First-principles data

crystal	space group	system	functional	remark	result
gaseous Cr(CO)2(NO)	-	name: dicarbonyl(nitrosyl)chromium	ωB97M-V//ωB97X-D3(BJ)	not checked against measurements; spin-contaminated; a ground state's spin is unsure	adiabatic ionization energy 6.82 eV
8-formula-unit SrHfO3 perovskite supercell with 1 Zn substituted for Sr	-	zero-stress geometry, space group Pm, pseudocubic a ≤ b ≤ c, one domain, T = 0 K, clamped lattice	r²SCAN+rVV10 with PBEsol's Born charges and ε∞	this method missed its lab check	lowest principal static permittivity 22.5; middle principal static permittivity 24.7; highest principal static permittivity 27.8
CaF2	Fm-3m	interstitial F, net spin 0 μB at charge +1 and 1 μB at charge 0	HISS	the spin is unsure; may be a broken-symmetry spin state; one vibration describes it poorly; the carrier changes its orbital on the way; such barriers missed their lab check, and real ones can be far lower	classical capture barrier from the configuration-coordinate curves (hole capture at charge 0) 0.40 eV; Marcus capture barrier (hole capture at charge 0) 0.18 eV
hydrogen-covered InN(000-1)	-	reaction AlCl3(g) + H* → AlCl2* + HCl(g) (exchange with a surface group; the molecule's Cl atom bonds to the surface group's H atom, and the rest of the molecule stays on the surface) at a surface N atom, 75% H coverage of the top-layer atoms, lateral cell area 1.30 nm²	transition-state theory on rev-vdW-DF2//r²SCAN+rVV10	not checked against measurements; the products lie above the transition state	log10 of the rate constant of crossing the barrier in s⁻¹ (from the adsorbed state, 400 °C) -5.7; log10 of the rate constant of crossing the barrier in s⁻¹ (from the adsorbed state, 550 °C) -2.1; log10 of the rate constant of crossing the barrier in s⁻¹ (from the adsorbed state, 700 °C) 0.4